First-principles data

amorphous Al$_2$O$_3$ MIM capacitor with (110)-oriented Mo electrodes, 6.2 added O atoms per nm² and one Mo replaced by W, interface 1, electrode-side interfacial plane, coordination 6 Mo + 3 O, 8.9×10^13 cm^-2 by r²SCAN (remark: one site in one model; not checked against measurements) → formation energy at the electrode's Fermi level (against bcc W and bcc Mo) 0.31 eV
Si on Ta's site in a stack of amorphous Ta$_2$O$_5$ between TiN(001) electrodes with 5.2 more O per nm², site coordinated to 1 N and 6 O, 2.7 Å from the electrode's surface plane at interface 1, 8.6×10¹³ cm⁻² by LAK (remark: one site in one model; not checked against measurements) → formation energy at the electrode's Fermi level (against Si and bcc Ta) 2.05 eV
Mg on Hf's site in a stack of amorphous HfO$_2$ between Ru(0001) electrodes, site coordinated to 5 O and 3 Ru, 2.9 Å from the electrode's surface plane at interface 1, 10.5×10¹³ cm⁻² by LAK (remark: one site in one model; includes a wider rearrangement of the stack; far spins add noise; not checked against measurements) → formation energy at the electrode Fermi energy with respect to hexagonal close-packed Mg and Hf 1.97 eV
interstitial H in a stack of amorphous SiO2 between TaN(001) electrodes with 4.0 more O per nm², 3.2 Å inside the electrode from interface 1, 8.0×10¹³ per cm² by HSE (remark: one site in one model; not checked against measurements) → formation energy with E$_F$ at the electrode Fermi level, relative to H$_2$ molecules 1.48 eV
Al on Hf's site in a stack of monoclinic HfO2(010) between Mo(110) electrodes, 5.5 Å from the electrode's outer plane at interface 1, in the monoclinic HfO2, at a site bonded to 7 O, 9.4×10¹³ per cm² by LAK (remark: one site in one model; not checked against measurements) → defect formation energy with E$_F$ at the electrode's Fermi level, referenced to bulk fcc Al and hcp Hf 1.96 eV
N substituting for O in a TiN(001)/monoclinic HfO$_2$(010)/TiN(001) stack carrying 3.7 extra O atoms per nm², 3-fold Hf-coordinated site in m-HfO$_2$, 4.3 Å from the electrode's outermost plane at interface 1, 9.4×10¹³ cm⁻² by LAK (remark: one site in one model; not checked against measurements) → E^f at E$_F$ of the metal electrode, vs. N$_2$ and O$_2$ molecules 3.75 eV
H on O's site in a stack of amorphous HfO2 and amorphous SiO2 between TiN(001) electrodes with 1.7 more O per nm², 10.9 Å from the electrode's outer plane at interface 1 (with the amorphous HfO2) and 1.3 Å from the boundary between the oxides, in the amorphous HfO2, at a site bonded to 3 Hf, 8.6×10¹³ per cm² by r²SCAN (remark: one site in one model; includes a wider rearrangement of the stack; a lone defect's would differ; not checked against measurements) → E^f at E$_F$ of the metal electrode, vs. H$_2$ and O$_2$ molecules 6.09 eV
Al on Ti's site in a stack of amorphous ZrO$_2$ between TiN(001) electrodes with 5.2 more O per nm², interface 1, electrode-side interfacial plane, coordination 5 N + 1 O, 8.6×10^13 cm^-2 by HSE (remark: one site in one model; a hybrid's energy for a metal is a doubtful reference; not checked against measurements) → defect formation energy with E$_F$ at the electrode's Fermi level, referenced to bulk fcc Al and hcp Ti 1.58 eV